CuTiTeO6 in C2/c / r2SCAN+U / net magnetic moment μ: 0.00 μ_B/atom
cubic intermetallic ScMgRhZn in No. 216 / DFT-r2SCAN (remark: metallic, and in good metals electrons carry most of the heat) / ratio of bulk modulus to shear modulus: 2.65 / longitudinal speed of sound: 5.10 km s⁻¹ / transverse elastic wave velocity v$_{t}$: 2.56 km s⁻¹ / Debye velocity: 2.87 km s⁻¹ / Debye characteristic temperature: 335 K / κ$_{L}$,min: 0.88 W/(m K)